Computed values

We ran DFT (r2SCAN) on Cu2Ag5 (#139) and found that its bulk modulus is 114 GPa.